AlAu2 (P63/mmc) was studied in PET-OMat-S (machine-learned potential), where its E_form equals -0.28 eV/atom. In the lab, AlAu2 (γ) shows a formation enthalpy of -104.7 kJ/mol.

Within hybrid DFT (HSE06), 2H-GaAs is found to have a calculated direct band gap of 0.938 eV. Experiment gives GaAs (cubic, F-43m) a band gap of 1.4 eV (298 K).

Y2GaScN4 (P-42m) was studied in PET-OMat-S (machine-learned potential) (remark: without LO-TO splitting), where its highest optical phonon frequency at Γ equals 592 cm-1.

Ni2GeSi (Pmc21) (+1.2% biaxial strain in the (001) plane) was studied in MACE-MPA-0 (machine-learned potential), where its elastic strain energy equals 2.059 meV atom⁻¹ and its avg. in-plane stress (+ = tension) equals 2.113 GPa.

Within DFT (PBEsol), TaNbB2 (P21/m) (P21/m order with 60% unlike pairs) is found to have a ρ_calc of 11.01 g/cm^3 and a mean nearest-neighbour (NN) spacing of 2.135 Å.

In3PAs2 (P3m1) was studied in DFT (PBEsol) (remark: doubtful), where its Voigt–Reuss–Hill shear modulus equals 26.15 GPa, its aggregate Young's modulus Y (VRH) equals 68.34 GPa, its elastic tensor component C11 equals 98.00 GPa, its elastic tensor component C12 equals 44.86 GPa, its elastic tensor component C13 equals 33.51 GPa and its elastic tensor component C33 equals 110.7 GPa.

Within DFT (r2SCAN), CuAlAsCl (R3m) (+1.2% biaxial strain in the (0001) plane) is found to have a calculated direct band gap of 1.585 eV.

Cu3Pt2Co3 (P4mm) (-2% biaxial strain in the (001) plane) was studied in DFT (r2SCAN), where its near-Fermi-level density of states (DOS, window half-width ≈ 0.2 eV) equals 0.640 states/eV per atom, its spin polarisation near the Fermi level equals -59.29 % and its maximum atom-resolved spin moment equals 2.043 μ_B.

Within PBE+D3(BJ), Pt2SnTe6 (P-3m1) (-0.8% uniaxial strain along [0001]) is found to have a near-Fermi-level density of states (DOS, window half-width ≈ 0.2 eV) of 0.446 states/eV per atom, an elastic strain energy of 0.226 meV atom⁻¹ and a tension-positive uniaxial stress of -0.439 GPa.

Within MACE-MPA-0 (machine-learned potential), Hf2PbSrO6 (Pmm2) is found to have a Voigt–Reuss–Hill shear modulus of 69.60 GPa, an aggregate Young's modulus Y (VRH) of 180.6 GPa, a Poisson's ratio (Voigt–Reuss–Hill average) of 0.297, a polycrystalline longitudinal elastic wave velocity vl of 5.297 km s⁻¹, a transverse wave speed cT in a polycrystalline solid of 2.844 km s⁻¹ and a ΘD (elastic) of 388.3 K.

Ga3InSe4 (P3m1) was studied in PET-MAD-S 1.6+D3(BJ) (machine-learned potential) (remark: without LO-TO splitting), where its highest optical phonon frequency at Γ equals 298 cm-1.

HgCdSe2 (P3m1) was studied in DFT (PBEsol) (remark: doubtful), where its Voigt–Reuss–Hill shear modulus equals 13.53 GPa, its aggregate Young's modulus Y (VRH) equals 37.35 GPa, its elastic tensor component C11 equals 70.87 GPa, its elastic tensor component C12 equals 46.70 GPa, its elastic tensor component C13 equals 37.37 GPa and its elastic tensor component C33 equals 81.98 GPa.